Computed values

Task: estimate the binary-encounter-Bethe (BEB) theory on Hartree-Fock orbitals with an ωB97M-V threshold result for gaseous TaF5(thf) (name: pentafluoro(tetrahydrofuran)tantalum) (remark: not checked against measurements; Hartree-Fock's electronic state may differ from DFT's).
Answer: Maxwellian-averaged ionization rate coefficient at an electron temperature of 2 eV 7.1e-17 m³/s, Maxwellian-averaged ionization rate coefficient at an electron temperature of 3 eV 9.6e-16 m³/s, Maxwellian-averaged ionization rate coefficient at an electron temperature of 5 eV 1e-14 m³/s and Maxwellian-averaged ionization rate coefficient at an electron temperature of 10 eV 7.7e-14 m³/s

Task: estimate the binary-encounter-Bethe (BEB) theory on Hartree-Fock orbitals with an ωB97M-V threshold result for gaseous Ta(NtBu)(NH2) (name: amido(tert-butylimido)tantalum) (remark: not checked against measurements; Hartree-Fock's electronic state may differ from DFT's).
Answer: Maxwellian-averaged ionization rate coefficient at an electron temperature of 2 eV 2e-15 m³/s, Maxwellian-averaged ionization rate coefficient at an electron temperature of 3 eV 9.1e-15 m³/s, Maxwellian-averaged ionization rate coefficient at an electron temperature of 5 eV 4e-14 m³/s and Maxwellian-averaged ionization rate coefficient at an electron temperature of 10 eV 1.7e-13 m³/s

Task: estimate the binary-encounter-Bethe (BEB) theory on Hartree-Fock orbitals with an ωB97M-V threshold result for gaseous RuOBr (name: bromooxoruthenium) (remark: not checked against measurements; its ionization threshold is unsure; Hartree-Fock's electronic state may differ from DFT's; a ground state's spin is unsure).
Answer: Maxwellian-averaged ionization rate coefficient at an electron temperature of 2 eV 2.8e-16 m³/s, Maxwellian-averaged ionization rate coefficient at an electron temperature of 3 eV 2.3e-15 m³/s, Maxwellian-averaged ionization rate coefficient at an electron temperature of 5 eV 1.4e-14 m³/s and Maxwellian-averaged ionization rate coefficient at an electron temperature of 10 eV 7.1e-14 m³/s

Q: What does binary-encounter-Bethe (BEB) theory on Hartree-Fock orbitals with an ωB97M-V threshold give for gaseous WHCl4 (name: tetrachlorohydridotungsten) (remark: not checked against measurements; Hartree-Fock's electronic state may differ from DFT's)?
A: The Maxwellian-averaged ionization rate coefficient at an electron temperature of 2 eV is 2.8e-16 m³/s, the Maxwellian-averaged ionization rate coefficient at an electron temperature of 3 eV is 2.6e-15 m³/s, the Maxwellian-averaged ionization rate coefficient at an electron temperature of 5 eV is 1.9e-14 m³/s and the Maxwellian-averaged ionization rate coefficient at an electron temperature of 10 eV is 1.1e-13 m³/s.

Task: estimate the binary-encounter-Bethe (BEB) theory on Hartree-Fock orbitals with an ωB97M-V threshold result for gaseous FeO(OH)2 (name: dihydroxooxoiron) (remark: not checked against measurements; its ionization threshold is unsure; Hartree-Fock's electronic state may differ from DFT's).
Answer: Maxwellian-averaged ionization rate coefficient at an electron temperature of 2 eV 6e-17 m³/s, Maxwellian-averaged ionization rate coefficient at an electron temperature of 3 eV 6.7e-16 m³/s, Maxwellian-averaged ionization rate coefficient at an electron temperature of 5 eV 5.8e-15 m³/s and Maxwellian-averaged ionization rate coefficient at an electron temperature of 10 eV 3.8e-14 m³/s

Task: estimate the binary-encounter-Bethe (BEB) theory on Hartree-Fock orbitals with an ωB97M-V threshold result for gaseous CHF2CN (name: difluoroacetonitrile) (remark: not checked against measurements).
Answer: Maxwellian-averaged ionization rate coefficient at an electron temperature of 2 eV 2.5e-17 m³/s, Maxwellian-averaged ionization rate coefficient at an electron temperature of 3 eV 3.6e-16 m³/s, Maxwellian-averaged ionization rate coefficient at an electron temperature of 5 eV 3.7e-15 m³/s and Maxwellian-averaged ionization rate coefficient at an electron temperature of 10 eV 2.8e-14 m³/s

Task: estimate the binary-encounter-Bethe (BEB) theory on Hartree-Fock orbitals with an ωB97M-V threshold result for gaseous OsF2 (name: osmium difluoride) (remark: not checked against measurements; Hartree-Fock's electronic state may differ from DFT's).
Answer: Maxwellian-averaged ionization rate coefficient at an electron temperature of 2 eV 8e-17 m³/s, Maxwellian-averaged ionization rate coefficient at an electron temperature of 3 eV 7.8e-16 m³/s, Maxwellian-averaged ionization rate coefficient at an electron temperature of 5 eV 6e-15 m³/s and Maxwellian-averaged ionization rate coefficient at an electron temperature of 10 eV 3.7e-14 m³/s

Q: What does binary-encounter-Bethe (BEB) theory on Hartree-Fock orbitals with an ωB97M-V threshold give for gaseous Zn(nBu) (name: butylzinc) (remark: not checked against measurements)?
A: The Maxwellian-averaged ionization rate coefficient at an electron temperature of 2 eV is 8.6e-16 m³/s, the Maxwellian-averaged ionization rate coefficient at an electron temperature of 3 eV is 4.6e-15 m³/s, the Maxwellian-averaged ionization rate coefficient at an electron temperature of 5 eV is 2.3e-14 m³/s and the Maxwellian-averaged ionization rate coefficient at an electron temperature of 10 eV is 1.1e-13 m³/s.

Task: estimate the binary-encounter-Bethe (BEB) theory on Hartree-Fock orbitals with an ωB97M-V threshold result for gaseous S2Cl2 (name: disulfur dichloride) (remark: not checked against measurements).
Answer: Maxwellian-averaged ionization rate coefficient at an electron temperature of 2 eV 2.9e-16 m³/s, Maxwellian-averaged ionization rate coefficient at an electron temperature of 3 eV 2.5e-15 m³/s, Maxwellian-averaged ionization rate coefficient at an electron temperature of 5 eV 1.7e-14 m³/s and Maxwellian-averaged ionization rate coefficient at an electron temperature of 10 eV 9e-14 m³/s

Q: What does binary-encounter-Bethe (BEB) theory on Hartree-Fock orbitals with an ωB97M-V threshold give for gaseous CH2 (name: methylene) (remark: not checked against measurements)?
A: The Maxwellian-averaged ionization rate coefficient at an electron temperature of 2 eV is 6.3e-17 m³/s, the Maxwellian-averaged ionization rate coefficient at an electron temperature of 3 eV is 5.3e-16 m³/s, the Maxwellian-averaged ionization rate coefficient at an electron temperature of 5 eV is 3.5e-15 m³/s and the Maxwellian-averaged ionization rate coefficient at an electron temperature of 10 eV is 1.9e-14 m³/s.

Task: estimate the binary-encounter-Bethe (BEB) theory on Hartree-Fock orbitals with an ωB97M-V threshold result for gaseous IrH2 (name: iridium dihydride) (remark: not checked against measurements; Hartree-Fock's electronic state may differ from DFT's).
Answer: Maxwellian-averaged ionization rate coefficient at an electron temperature of 2 eV 3.7e-16 m³/s, Maxwellian-averaged ionization rate coefficient at an electron temperature of 3 eV 2.6e-15 m³/s, Maxwellian-averaged ionization rate coefficient at an electron temperature of 5 eV 1.5e-14 m³/s and Maxwellian-averaged ionization rate coefficient at an electron temperature of 10 eV 6.6e-14 m³/s

Task: estimate the binary-encounter-Bethe (BEB) theory on Hartree-Fock orbitals with an ωB97M-V threshold result for gaseous GaEtCl (name: chloro(ethyl)gallium) (remark: not checked against measurements).
Answer: Maxwellian-averaged ionization rate coefficient at an electron temperature of 2 eV 4.4e-16 m³/s, Maxwellian-averaged ionization rate coefficient at an electron temperature of 3 eV 3e-15 m³/s, Maxwellian-averaged ionization rate coefficient at an electron temperature of 5 eV 1.8e-14 m³/s and Maxwellian-averaged ionization rate coefficient at an electron temperature of 10 eV 8.6e-14 m³/s

Task: estimate the binary-encounter-Bethe (BEB) theory on Hartree-Fock orbitals with an ωB97M-V threshold result for gaseous AlMe2(Me-amd) (name: (N,N'-dimethylacetamidinato)dimethylaluminium) (remark: not checked against measurements).
Answer: Maxwellian-averaged ionization rate coefficient at an electron temperature of 2 eV 6.7e-16 m³/s, Maxwellian-averaged ionization rate coefficient at an electron temperature of 3 eV 4.8e-15 m³/s, Maxwellian-averaged ionization rate coefficient at an electron temperature of 5 eV 3e-14 m³/s and Maxwellian-averaged ionization rate coefficient at an electron temperature of 10 eV 1.5e-13 m³/s

Q: What does binary-encounter-Bethe (BEB) theory on Hartree-Fock orbitals with an ωB97M-V threshold give for gaseous Sb(vinyl)2 (name: divinylantimony) (remark: not checked against measurements)?
A: The Maxwellian-averaged ionization rate coefficient at an electron temperature of 2 eV is 9.6e-16 m³/s, the Maxwellian-averaged ionization rate coefficient at an electron temperature of 3 eV is 5.5e-15 m³/s, the Maxwellian-averaged ionization rate coefficient at an electron temperature of 5 eV is 2.7e-14 m³/s and the Maxwellian-averaged ionization rate coefficient at an electron temperature of 10 eV is 1.2e-13 m³/s.

Q: What does binary-encounter-Bethe (BEB) theory on Hartree-Fock orbitals with an ωB97M-V threshold give for gaseous RuI2(CO)2 (name: dicarbonyldiiodoruthenium) (remark: not checked against measurements; Hartree-Fock's electronic state may differ from DFT's)?
A: The Maxwellian-averaged ionization rate coefficient at an electron temperature of 2 eV is 1.1e-15 m³/s, the Maxwellian-averaged ionization rate coefficient at an electron temperature of 3 eV is 7.1e-15 m³/s, the Maxwellian-averaged ionization rate coefficient at an electron temperature of 5 eV is 3.7e-14 m³/s and the Maxwellian-averaged ionization rate coefficient at an electron temperature of 10 eV is 1.6e-13 m³/s.

Task: estimate the binary-encounter-Bethe (BEB) theory on Hartree-Fock orbitals with an ωB97M-V threshold result for gaseous SiHF3 (name: trifluorosilane) (remark: not checked against measurements).
Answer: Maxwellian-averaged ionization rate coefficient at an electron temperature of 2 eV 9.1e-18 m³/s, Maxwellian-averaged ionization rate coefficient at an electron temperature of 3 eV 1.7e-16 m³/s, Maxwellian-averaged ionization rate coefficient at an electron temperature of 5 eV 2.1e-15 m³/s and Maxwellian-averaged ionization rate coefficient at an electron temperature of 10 eV 1.9e-14 m³/s

Q: What does binary-encounter-Bethe (BEB) theory on Hartree-Fock orbitals with an ωB97M-V threshold give for gaseous Au(PH3) (name: (phosphine)gold) (remark: not checked against measurements; Hartree-Fock's electronic state may differ from DFT's)?
A: The Maxwellian-averaged ionization rate coefficient at an electron temperature of 2 eV is 1.1e-15 m³/s, the Maxwellian-averaged ionization rate coefficient at an electron temperature of 3 eV is 5.3e-15 m³/s, the Maxwellian-averaged ionization rate coefficient at an electron temperature of 5 eV is 2.3e-14 m³/s and the Maxwellian-averaged ionization rate coefficient at an electron temperature of 10 eV is 9.2e-14 m³/s.

Task: estimate the binary-encounter-Bethe (BEB) theory on Hartree-Fock orbitals with an ωB97M-V threshold result for gaseous AgF2 (name: silver difluoride) (remark: not checked against measurements; Hartree-Fock's electronic state may differ from DFT's).
Answer: Maxwellian-averaged ionization rate coefficient at an electron temperature of 2 eV 3.3e-17 m³/s, Maxwellian-averaged ionization rate coefficient at an electron temperature of 3 eV 4.2e-16 m³/s, Maxwellian-averaged ionization rate coefficient at an electron temperature of 5 eV 4e-15 m³/s and Maxwellian-averaged ionization rate coefficient at an electron temperature of 10 eV 2.9e-14 m³/s

Task: estimate the binary-encounter-Bethe (BEB) theory on Hartree-Fock orbitals with an ωB97M-V threshold result for gaseous Mn(allyl) (name: (allyl)manganese) (remark: not checked against measurements; Hartree-Fock's electronic state may differ from DFT's).
Answer: Maxwellian-averaged ionization rate coefficient at an electron temperature of 2 eV 1.4e-15 m³/s, Maxwellian-averaged ionization rate coefficient at an electron temperature of 3 eV 6.5e-15 m³/s, Maxwellian-averaged ionization rate coefficient at an electron temperature of 5 eV 2.7e-14 m³/s and Maxwellian-averaged ionization rate coefficient at an electron temperature of 10 eV 1e-13 m³/s

Q: What does binary-encounter-Bethe (BEB) theory on Hartree-Fock orbitals with an ωB97M-V threshold give for gaseous RuCp (name: (cyclopentadienyl)ruthenium) (remark: not checked against measurements; Hartree-Fock's electronic state may differ from DFT's)?
A: The Maxwellian-averaged ionization rate coefficient at an electron temperature of 2 eV is 1.7e-15 m³/s, the Maxwellian-averaged ionization rate coefficient at an electron temperature of 3 eV is 8.2e-15 m³/s, the Maxwellian-averaged ionization rate coefficient at an electron temperature of 5 eV is 3.6e-14 m³/s and the Maxwellian-averaged ionization rate coefficient at an electron temperature of 10 eV is 1.5e-13 m³/s.

Q: What does binary-encounter-Bethe (BEB) theory on Hartree-Fock orbitals with an ωB97M-V threshold give for gaseous SnMe3(NSi2H6) (name: (disilylamido)trimethyltin) (remark: not checked against measurements)?
A: The Maxwellian-averaged ionization rate coefficient at an electron temperature of 2 eV is 5.1e-16 m³/s, the Maxwellian-averaged ionization rate coefficient at an electron temperature of 3 eV is 4.3e-15 m³/s, the Maxwellian-averaged ionization rate coefficient at an electron temperature of 5 eV is 2.9e-14 m³/s and the Maxwellian-averaged ionization rate coefficient at an electron temperature of 10 eV is 1.6e-13 m³/s.

Q: What does binary-encounter-Bethe (BEB) theory on Hartree-Fock orbitals with an ωB97M-V threshold give for gaseous SiMe(SH) (name: methyl(sulfanyl)silicon) (remark: not checked against measurements)?
A: The Maxwellian-averaged ionization rate coefficient at an electron temperature of 2 eV is 5.6e-16 m³/s, the Maxwellian-averaged ionization rate coefficient at an electron temperature of 3 eV is 3.7e-15 m³/s, the Maxwellian-averaged ionization rate coefficient at an electron temperature of 5 eV is 2e-14 m³/s and the Maxwellian-averaged ionization rate coefficient at an electron temperature of 10 eV is 8.8e-14 m³/s.

Task: estimate the binary-encounter-Bethe (BEB) theory on Hartree-Fock orbitals with an ωB97M-V threshold result for gaseous Mo(C4H6)(CO) (name: (butadiene)(carbonyl)molybdenum) (remark: not checked against measurements; Hartree-Fock's electronic state may differ from DFT's).
Answer: Maxwellian-averaged ionization rate coefficient at an electron temperature of 2 eV 2e-15 m³/s, Maxwellian-averaged ionization rate coefficient at an electron temperature of 3 eV 9.6e-15 m³/s, Maxwellian-averaged ionization rate coefficient at an electron temperature of 5 eV 4.1e-14 m³/s and Maxwellian-averaged ionization rate coefficient at an electron temperature of 10 eV 1.6e-13 m³/s

Task: estimate the binary-encounter-Bethe (BEB) theory on Hartree-Fock orbitals with an ωB97M-V threshold result for gaseous VO(OMe) (name: methoxooxovanadium) (remark: not checked against measurements; its ionization threshold is unsure; Hartree-Fock's electronic state may differ from DFT's).
Answer: Maxwellian-averaged ionization rate coefficient at an electron temperature of 2 eV 2.8e-16 m³/s, Maxwellian-averaged ionization rate coefficient at an electron temperature of 3 eV 2e-15 m³/s, Maxwellian-averaged ionization rate coefficient at an electron temperature of 5 eV 1.2e-14 m³/s and Maxwellian-averaged ionization rate coefficient at an electron temperature of 10 eV 6.3e-14 m³/s

Task: estimate the binary-encounter-Bethe (BEB) theory on Hartree-Fock orbitals with an ωB97M-V threshold result for gaseous CrOCl3 (name: trichlorooxochromium) (remark: not checked against measurements; its ionization threshold is unsure; Hartree-Fock's electronic state may differ from DFT's).
Answer: Maxwellian-averaged ionization rate coefficient at an electron temperature of 2 eV 1.4e-16 m³/s, Maxwellian-averaged ionization rate coefficient at an electron temperature of 3 eV 1.6e-15 m³/s, Maxwellian-averaged ionization rate coefficient at an electron temperature of 5 eV 1.3e-14 m³/s and Maxwellian-averaged ionization rate coefficient at an electron temperature of 10 eV 7.7e-14 m³/s

Task: estimate the binary-encounter-Bethe (BEB) theory on Hartree-Fock orbitals with an ωB97M-V threshold result for gaseous ZrHF (name: fluorohydridozirconium) (remark: not checked against measurements; Hartree-Fock's electronic state may differ from DFT's).
Answer: Maxwellian-averaged ionization rate coefficient at an electron temperature of 2 eV 8e-16 m³/s, Maxwellian-averaged ionization rate coefficient at an electron temperature of 3 eV 3.9e-15 m³/s, Maxwellian-averaged ionization rate coefficient at an electron temperature of 5 eV 1.6e-14 m³/s and Maxwellian-averaged ionization rate coefficient at an electron temperature of 10 eV 6.1e-14 m³/s

Task: estimate the binary-encounter-Bethe (BEB) theory on Hartree-Fock orbitals with an ωB97M-V threshold result for gaseous BH2(OH2) (name: aquadihydridoboron) (remark: not checked against measurements).
Answer: Maxwellian-averaged ionization rate coefficient at an electron temperature of 2 eV 8e-16 m³/s, Maxwellian-averaged ionization rate coefficient at an electron temperature of 3 eV 3.4e-15 m³/s, Maxwellian-averaged ionization rate coefficient at an electron temperature of 5 eV 1.3e-14 m³/s and Maxwellian-averaged ionization rate coefficient at an electron temperature of 10 eV 5e-14 m³/s

Q: What does binary-encounter-Bethe (BEB) theory on Hartree-Fock orbitals with an ωB97M-V threshold give for gaseous GeH2(SiH3) (name: dihydrido(silyl)germanium) (remark: not checked against measurements)?
A: The Maxwellian-averaged ionization rate coefficient at an electron temperature of 2 eV is 4.8e-16 m³/s, the Maxwellian-averaged ionization rate coefficient at an electron temperature of 3 eV is 3.1e-15 m³/s, the Maxwellian-averaged ionization rate coefficient at an electron temperature of 5 eV is 1.7e-14 m³/s and the Maxwellian-averaged ionization rate coefficient at an electron temperature of 10 eV is 7.7e-14 m³/s.

Q: What does binary-encounter-Bethe (BEB) theory on Hartree-Fock orbitals with an ωB97M-V threshold give for gaseous MoCp2(OH)2 (name: bis(cyclopentadienyl)dihydroxomolybdenum) (remark: not checked against measurements; Hartree-Fock's electronic state may differ from DFT's)?
A: The Maxwellian-averaged ionization rate coefficient at an electron temperature of 2 eV is 1.6e-15 m³/s, the Maxwellian-averaged ionization rate coefficient at an electron temperature of 3 eV is 8.9e-15 m³/s, the Maxwellian-averaged ionization rate coefficient at an electron temperature of 5 eV is 4.6e-14 m³/s and the Maxwellian-averaged ionization rate coefficient at an electron temperature of 10 eV is 2.1e-13 m³/s.

Q: What does binary-encounter-Bethe (BEB) theory on Hartree-Fock orbitals with an ωB97M-V threshold give for gaseous NiF(dmap) (name: (1-dimethylamino-2-propoxo)fluoronickel) (remark: not checked against measurements; its ionization threshold is unsure; Hartree-Fock's electronic state may differ from DFT's)?
A: The Maxwellian-averaged ionization rate coefficient at an electron temperature of 2 eV is 2.7e-16 m³/s, the Maxwellian-averaged ionization rate coefficient at an electron temperature of 3 eV is 2.3e-15 m³/s, the Maxwellian-averaged ionization rate coefficient at an electron temperature of 5 eV is 1.7e-14 m³/s and the Maxwellian-averaged ionization rate coefficient at an electron temperature of 10 eV is 1e-13 m³/s.

Task: estimate the binary-encounter-Bethe (BEB) theory on Hartree-Fock orbitals with an ωB97M-V threshold result for gaseous InCl2(OH) (name: dichloro(hydroxo)indium) (remark: not checked against measurements).
Answer: Maxwellian-averaged ionization rate coefficient at an electron temperature of 2 eV 1.5e-16 m³/s, Maxwellian-averaged ionization rate coefficient at an electron temperature of 3 eV 1.6e-15 m³/s, Maxwellian-averaged ionization rate coefficient at an electron temperature of 5 eV 1.3e-14 m³/s and Maxwellian-averaged ionization rate coefficient at an electron temperature of 10 eV 7.1e-14 m³/s

Task: estimate the binary-encounter-Bethe (BEB) theory on Hartree-Fock orbitals with an ωB97M-V threshold result for gaseous Fe(CO)3(NMe3) (name: tricarbonyl(trimethylamine)iron) (remark: not checked against measurements; Hartree-Fock's electronic state may differ from DFT's).
Answer: Maxwellian-averaged ionization rate coefficient at an electron temperature of 2 eV 9.7e-16 m³/s, Maxwellian-averaged ionization rate coefficient at an electron temperature of 3 eV 4.8e-15 m³/s, Maxwellian-averaged ionization rate coefficient at an electron temperature of 5 eV 2.4e-14 m³/s and Maxwellian-averaged ionization rate coefficient at an electron temperature of 10 eV 1.2e-13 m³/s